Compound & Space group & System & Functional & Remark & Result \\
\hline
W2MoS4Se2 & Cm & sheet, 2 layers & LDA & doubtful & mean electron effective mass 0.51 m_e \\
Pd$_3$Sb$_4$ & C2/m & - & PBEsol & - & formation energy -0.37 eV/atom \\
SrSnP & P4/nmm & - & PBEsol & - & density of states within about 0.2 eV of the Fermi level 0.264 states/eV per atom \\
ZrSnSSe3 & Cm & sheet, 1 layer & PBE+D3(BJ) & - & work function 5.85 eV \\